Computed values

According to r2SCAN, the (10-11) ScCo3Al6Si2 surface [P6/mmm] has a vacuum work function of 4.08 eV.
At the the study of adsorption in HSE06 (starting from r²SCAN's structures) level, the (010) surface of SiC [Aem2] (slab: large) shows a HSE06 adsorption energy of H of -0.72 eV.
At the DD-RSH-CAM level, Cs2NaLi4SbTe2 [I4/mmm] shows a calculated DD-RSH-CAM band gap of 2.40 eV.
According to r2SCAN, NdCuGe [I41md] (remark: 4f moments left out; the magnetic order is undecided) has a net magnetic moment μ of 0.07 μB per atom.
According to HSE06, as a correction to r²SCAN, the (001) RbLiO surface [Pnma] has a HSE06 ionisation potential (IP) for the lowest-energy facet of 2.57 eV and a HSE06 electron affinity of -1.22 eV.
According to HSE06, PoO(TeO3) [P212121] has a calculated Eg (direct) of 3.36 eV.
According to r2SCAN, the (011) Bi12RhTa2TcO28 surface [P1] has a surface formation energy of 0.51 J/m².
At the r2SCAN level, gadolinium titanium tantalate [Pna21] shows an atomic volume of 11.9 Å3/atom.
According to r2SCAN, ScCu4P2 [P42/mnm] has a net magnetic moment μ of 0.00 μB per atom.
At the r2SCAN level, Ta5Ge3B [P63/mcm] shows a calculated Eg of 0.00 eV.
According to r2SCAN, the (031) surface of La5Sc [Cmcm] (remark: on (031), C next to Sc, H to La and Sc) has a ΔE‡_diss from CH4(g) (r²SCAN) of 0.59 eV, a r2SCAN activation energy for dissociation of adsorbed CH4 of 0.70 eV and an ETS(CH4 dissociation, r²SCAN) of 0.59 eV.
According to r²SCAN+rVV10, NaZr2CH2 [P-3m1] has a calculated density of 4.38 g/cm³, a decomposition energy ΔEd (compound minus competing phases) of 200 meV/atom, an atomization energy per atom of 4.82 eV/atom and a D(EF) of 0.34 per eV per atom.